{"compound": "LaBaSbTe", "space_group": "R3m", "method": "HSE", "calculated minimum vertical gap between the valence and conduction bands [eV]": 1.32, "calculated density [g/cm³]": 5.57, "energy relative to the most stable decomposition products [meV per atom]": 84}
{"compound": "InCdHgNaTe4", "space_group": "I-4", "method": "HSE", "calculated minimum vertical gap between the valence and conduction bands [eV]": 1.13}
{"compound": "PbBa3Se4", "space_group": "Pm-3m", "method": "HSE", "calculated minimum vertical gap between the valence and conduction bands [eV]": 2.09}
{"compound": "Al2GaInSb4", "space_group": "I-4", "method": "HSE", "calculated minimum vertical gap between the valence and conduction bands [eV]": 1.35}
{"compound": "ThBa6O8", "space_group": "Fm-3m", "method": "HSE", "calculated minimum vertical gap between the valence and conduction bands [eV]": 4.09}
{"compound": "NbBiRb2O6", "space_group": "Fm-3m", "method": "HSE", "calculated minimum vertical gap between the valence and conduction bands [eV]": 1.79, "calculated density [g/cm³]": 6.85, "energy relative to the most stable decomposition products [meV per atom]": 101}
{"compound": "IrHfLaBaS6", "space_group": "P2_1", "method": "HSEsol", "calculated minimum vertical gap between the valence and conduction bands [eV]": 1.79, "calculated band gap with SOC [eV]": 1.58, "calculated density [g/cm³]": 6.52, "energy relative to the most stable decomposition products [meV per atom]": 111}
{"compound": "Y2Ba2K4Se6IBr", "space_group": "Pm", "method": "HSE", "calculated minimum vertical gap between the valence and conduction bands [eV]": 2.85}
{"compound": "ZnCdGeSiAs4", "space_group": "I-4", "method": "HSE", "calculated minimum vertical gap between the valence and conduction bands [eV]": 1.06}
{"compound": "Bi2In2RbCs5As2", "space_group": "C2", "method": "HSE", "calculated minimum vertical gap between the valence and conduction bands [eV]": 0.92, "calculated band gap with SOC [eV]": 0.61}
{"compound": "Ge2Se3", "space_group": "Cmcm", "method": "HSE", "calculated minimum vertical gap between the valence and conduction bands [eV]": 1.74, "calculated band gap with SOC [eV]": 1.51, "experiment": "Ge2Se3 (amorphous): optical gap = 1.8 eV"}
{"compound": "NbTiAuCaO6", "space_group": "R3", "method": "r²SCAN", "calculated minimum vertical gap between the valence and conduction bands [eV]": 1.81}
{"compound": "Cu2CdTiTe4", "space_group": "P-42m", "method": "r²SCANh", "calculated minimum vertical gap between the valence and conduction bands [eV]": 1.46, "calculated density [g/cm³]": 5.65, "energy relative to the most stable decomposition products [meV per atom]": 60}
{"compound": "PtGeO4", "space_group": "P2/m", "method": "HSE", "calculated minimum vertical gap between the valence and conduction bands [eV]": 1.41}
{"compound": "AuAlGeTe4", "space_group": "I-4", "method": "HSE06+D3", "calculated minimum vertical gap between the valence and conduction bands [eV]": 1.42, "calculated density [g/cm³]": 6.65, "energy relative to the most stable decomposition products [meV per atom]": 21}
{"compound": "AlIn2Li2Ge2As", "space_group": "Cc", "method": "HSE", "calculated minimum vertical gap between the valence and conduction bands [eV]": 0.82}